Calculated properties

monoclinic HfO2, (S_O–W_Hf) defect complex, charge 0, spin 1, on the O site with 3 Hf at a mean 2.08 Å, about C1 symmetry, nucleus: Hf with 6 O at 2.03 to 2.34 Å and 1 S at 2.39 Å, 4.4 Å from the atom with the most spin / DD-PBE0 on HSE06 geometries (remark: hardly checked against measurements for such a metal; the isotropic part lacks core polarization) / isotropic ¹⁷⁷Hf hyperfine coupling a: 11.3 MHz / axial ¹⁷⁷Hf hyperfine coupling b (A∥ = a + 2b): 0.81 MHz